Within r²SCAN on HSE06 geometries, a pair made of F substituting for O and Ca substituting for Al (F_O–Ca_Al) in α-aluminium oxide (charge +2, spin 1, about C1 symmetry, nucleus: Al with 6 O at 1.80 to 2.13 Å, 6.47 Å from the atom with the most spin) is found to have an e²qQ/h of ²⁷Al of -6.61 MHz and an atomic spin population (Voronoi partitioning) of -0.005 electrons.
Within DD-PBE0 on HSE06 geometries, a pair made of Zr substituting for Al and Hf substituting for Al (Zr_Al–Hf_Al) in aluminium nitride (charge 0, spin 1, about Cs symmetry, nucleus: Al with 4 N at 1.82 to 1.90 Å, 3.22 Å from the atom with the most spin, mean of 2 alike) (remark: the ground state is unsure) is found to have an e²qQ/h of ²⁷Al of 2.97 MHz and an atomic spin population (Voronoi partitioning) of 0.015 electrons.